Calculated properties

aqueous-phase Si–C scission by F⁻ in the Si(OH)<sub>2</sub>F-CH<sub>2</sub>SiH<sub>3</sub> cluster model of SiC or SiCO, 3 additional explicit water molecules, 1 M etchant, associative mechanism by ωB97M-V/SMD//B3LYP-D4 (remark: this method missed its lab check; the change with temperature is unreliable) => activation free energy at 80 °C (largest rise from the reactants or any earlier minimum) 155.1 kJ/mol, log₁₀(k<sub>TST</sub>/s⁻¹) per bond (80 °C, [etchant] = 1 M) -10.1
second transition state in the aqueous cleavage of the Si-F bond of SiH(SiH3)2-F (a cluster model of silicon after a halogen's etch) by OH⁻, 3 further explicit waters, etchant at 1 mol/L, associative path; at this point: Si-F breaks by B3LYP-D4/C-PCM => r(Si–F_leaving) 2.117 Å, absolute value of the imaginary frequency 88 1/cm
reaction CHC* → CH* + C* on Al/Sc-terminated Al3Sc(111) precovered with 13.8 Al per nm², in-plane cell area 1.16 nm² by optB88-vdW//rev-vdW-DF2 (remark: not checked against measurements) => energy of reaction with all species adsorbed separately -1.03 eV
the aqueous cleavage of the Si-O bond of Si(OSi(OH)3)2(OH)-OSi(OH)3 (a cluster model of SiO2) by HF2⁻, 3 further explicit waters, etchant at 1 mol/L, associative path by PBE0-D3(BJ)/SMD//B3LYP-D4 (remark: this method missed its lab check; the change with temperature is unreliable) => log₁₀(k<sub>TST</sub>/s⁻¹) per bond (80 °C, [etchant] = 1 M) 4.0
amorphous Al<sub>2</sub>O<sub>3</sub> (7.2 OH per nm²) that has undergone O-H* + MoOCl<sub>4</sub> → O-MoOCl<sub>3</sub>* + HCl, reaction MoOCl3* + H2 → MoHOCl2* + HCl, cell footprint 1.11 nm², gas pressure set to 10 Pa by transition-state theory on HSE06-D3(BJ)//r²SCAN+rVV10 (remark: not checked against measurements; one patch of a glass that a learned potential made; the slab has a lower form) => k<sub>B</sub> T² d ln k/dT for the reaction from the adsorbed state at 250 °C 1.08 eV, lg(k/s⁻¹) for the reaction starting from the adsorbed state, 250 °C 0.7, log10 of the back-reaction rate constant in s⁻¹ at 250 °C 8.2, k<sub>B</sub> T² d ln k<sub>des</sub>/dT for the gaseous product at 250 °C 0.27 eV, 250 °C desorption rate constant of the gaseous product, as log10(k/s⁻¹) 12.8, log10 of the reaction probability at 250 °C -12.5
formation of adsorbed CH<sub>3</sub>CHCH<sub>2</sub> from Ni(CH<sub>2</sub>CHCH<sub>2</sub>)* and H*, leaving Ni*, on Al/Ni-terminated NiAl(110) by RPBE//rev-vdW-DF2 (remark: this method puts whole depositions too far uphill) => energy of reaction with all species adsorbed separately 0.71 eV
(EtCp)Ir(CO)2/N<sub>2</sub>H<sub>4</sub> thermal ALD process for Ir on Ir(111), doses: 10 Pa for 2 s then 100 Pa for 10 s, with 5 s purges by a mean-field microkinetic model on r²SCAN+rVV10//rev-vdW-DF2 (worse than guessing on published processes) (remark: this model missed its lab check; the precursor already loosens a ligand as it lands; the model has no sink for the precursor's carbon, so any that stays limits growth; self-limited growth, with solid C favoured; may be a numerical spike; growth that counts as self-limited may still rise with the dose) => net number of Ir atoms deposited per unit area per cycle at 400 °C 17 atoms/nm²
gaseous Si(nBu)Cl2⁺, singlet, cation of: butyldichlorosilicon by ωB97X-D3(BJ) => ZPVE 3.481 eV
isolated O atom on suspended monolayer h-BN with one N monovacancy, the relaxed defect's two sides differ, and one is called the upper by RPBE-D3(0) on r²SCAN+rVV10 geometries (remark: r2SCAN+rVV10 missed the one such barrier measured; partly strain, at r2SCAN+rVV10's lattice constant) => saddle-point energy for passage through the sheet relative to the isolated atom -8.38 eV, energy relative to ½ O2 (at the transition state for passing through) -5.50 eV, energy relative to an adatom on the pristine sheet (at the transition state for passing through) -6.78 eV
aqueous half-reaction [Co(C6H5O7)(H2O)3] + e⁻ ⇌ [Co(C6H5O7)(H2O)3]⁻, ligand, in any protonation state: citrate by PBE0-D3(BJ)/SMD//B3LYP-D4 with 12 explicit outer waters (remark: the method's mean absolute error on like measurements is 0.19 V) => standard reduction potential E° versus the standard hydrogen electrode 1.39 V
the reaction Al(N(CH3)2)3* + RhCl(PF3)2* → Al(N(CH3)2)3Cl* + Rh(PF3)2* on Al/Rh-terminated RhAl(110) by r²SCAN+rVV10//rev-vdW-DF2 (remark: this method puts whole depositions too far uphill) => energy of reaction with all species adsorbed separately -0.79 eV
non-polar Pbcn phase of HfO<sub>2</sub> with 18.8% of the cations replaced by Ti, stress-free, Hf<sub>26</sub>Ti<sub>6</sub>O<sub>64</sub> SQS supercell, one configuration by r²SCAN+rVV10 => effective coordination number of Ti 5.5, average bond length l<sub>av</sub> of Ti 1.963 Å, effective coordination number of Hf 5.8, average bond length l<sub>av</sub> of Hf 2.075 Å, effective coordination number of O 2.8, average bond length l<sub>av</sub> of O 2.050 Å
reduced-density amorphous InGaZnO<sub>4</sub> (ρ = 5.53 g cm⁻³), Zn atom (neighbours O at 1.92, 1.96, 1.98 and 2.02 Å; nearest metal Zn at 2.95 Å), quenched structure 6, no defects by HSE06 ΔSCF on r²SCAN geometries (remark: not checked against measurements; a learned potential made the glass) => core-electron binding energy shift ΔCEBE of Zn 2p from the Zn mean in the defect-free film 0.29 eV
alpha-quartz SiO<sub>2</sub> [P3<sub>2</sub>21], substitutional C impurity at the O site paired with a substitutional P impurity at the Si site (C<sub>O</sub>–P<sub>Si</sub>), net charge +1, spin quantum number 1, approx. C1 local symmetry by hybrid DFT (HSE06) => total carbon spin population 1.67 electrons, total oxygen spin population 0.24 electrons, total phosphorus spin population 0.06 electrons, total silicon spin population 0.02 electrons
fluorinated monoclinic HfO2(-111), with 18.3 F per nm², surface O atom (bonded to 3 Hf; 4.7 Å below the adsorbate-free surface's top heavy atom; one of 3 alike) beside intact adsorbed acetylacetone (enol), coverage 0.76 per nm² by PBEsol ΔSCF on r²SCAN+rVV10 geometries (remark: its lab check passed, but had no case like this; the surface is metastable, as it has a lower form; a bond of the surface opens) => O 1s core ionization energy (relative to the vacuum level of the surface with no adsorbate, calibrated using one experimental peak) 537.37 eV, O 1s core-level shift with respect to the substrate line -0.46 eV
reaction Al(CH3CH(CH2)CH3)(Cp)* → Al(CH3CH(CH2)CH3)* + (Cp)* on Al-terminated θ-CuAl2(001) by harmonic transition-state theory on optB88-vdW//rev-vdW-DF2 (remark: the same calculation in rev-vdW-DF2 missed its lab check on barriers; the path may not begin at the reactant's pose; no saddle was found on the path) => log10 of the reverse rate constant in s⁻¹ at 300 °C, per site at unit coverages 10.9
single gas-phase pair of neutral S and Cd atoms, lowest state found, E(AB) − E(A) − E(B) by scalar-relativistic ωB97M-V (remark: not checked against measurements) => pair interaction energy at an interatomic distance of 1.2 Å 46.36 eV, pair interaction energy at an interatomic distance of 1.3 Å 30.16 eV, pair interaction energy at an interatomic distance of 1.4 Å 19.36 eV, pair interaction energy at an interatomic distance of 1.5 Å 12.04 eV, pair interaction energy at an interatomic distance of 1.6 Å 7.096 eV, pair interaction energy at an interatomic distance of 1.8 Å 1.624 eV
germanium (100)-(2×1) surface passivated with one OH and one H per dimer, OH groups in a line on one side of the dimer row, reaction O-H* + SiH3(NiPr2) → O-SiH3* + HNiPr2 (first ligand exchange), A = 1.28 nm² per surface cell by HSE06-D3(BJ)//r²SCAN+rVV10 (remark: r2SCAN+rVV10 missed its lab check on barriers; a higher saddle may lie on the way; the by-product is still bonded) => E<sub>b</sub>,rev referenced to the adsorbed products 0.40 eV
V_O with 2 N substituting for 2 adjacent O, near the amorphous SiO<sub>2</sub>/amorphous InGaZnO<sub>4</sub> interface, z = 1.2 Å into amorphous InGaZnO<sub>4</sub>, with z = 0 at interface 2 by TASK (remark: one site in one model; shallow levels aren't counted) => stable charge state at the VBM of amorphous InGaZnO<sub>4</sub> 0.00 e, stable charge q with the Fermi energy at the amorphous InGaZnO<sub>4</sub> conduction-band edge -2 e
Si segregated at the Σ9 (114)[1-10] symmetric tilt grain boundary in bcc Mo, most energetically favourable interstice, solute density of one atom per 0.84 nm² by DFT (r2SCAN) (remark: this method missed its lab check) => E<sub>seg</sub> vs. substitutional solute in bulk Mo (E<sub>seg</sub> < 0: segregation favored) -0.30 eV
(110) ZnF<sub>2</sub> surface, reaction Zn(NMe2)* + F* + HNMe2(g) → Zn(NMe2)2* + HF(g) at a top Zn atom (originally bonded to 5 F), surface area of 1.65 nm² per cell by r²SCAN+rVV10 (remark: not checked against measurements; a state may be metastable) => reaction energy of the ligand's uptake 1.03 eV
otherwise clean Si0.5Ge0.5(001)-2×1, strained to the lattice of Si (−2.0%), reaction GeH2* → GeH* + H* (decomposition of an adsorbed fragment; the group's H moves to a surface Ge atom that is bonded to its site) bridging neighbouring atoms of two dimers in one row (Si and Si), 2.36 nm² cell by r²SCAN+rVV10 (remark: a state with two lone dangling bonds may have a lower, spin-polarized form; one random arrangement of the alloy; other bonds change too) => interatomic distance of the newly created H-Ge bond in the reaction product 1.54 Å
amorphous ternary oxide containing gallium and zinc in a mole ratio of 1 to 1, Ga atom (neighbours O at 1.80, 1.83 and 1.84 Å; nearest metal Ga at 2.60 Å; 1.94 Å from the defect) at an O vacancy (charge +1; the missing O was bonded to 3 Ga; nearest metals Ga at 1.6 Å, Ga at 1.9 Å, Ga at 2.7 Å, Zn at 3.2 Å and Zn at 3.2 Å) by HSE06 on r²SCAN geometries (remark: a learned potential made the glass; this form is never the stable one in HSE06) => integrated s spin density within the atom's PAW sphere 0.041 electrons, p contribution to the atom's net spin in its projector augmented-wave (PAW) sphere 0.087 electrons, local d spin magnetization in the PAW sphere 0.018 electrons
bare TiN(100), reaction [C2H6N]* + Mo(C6H6)2 → [C2H6N]Mo(C6H6)* + C6H6 at a full inhibitor layer of bis(dimethylamino)dimethylsilane (bound by SiMe2(NMe2)2 → SiC4H12N* + C2H6N*; 1.1 per nm²), 1.78 nm² cell by optB88-vdW//r²SCAN+rVV10 (remark: not checked against measurements; from a constrained structure, not a true saddle; its electronic state is in doubt; the true top may be higher) => E<sub>a</sub> from the adsorbed state 2.08 eV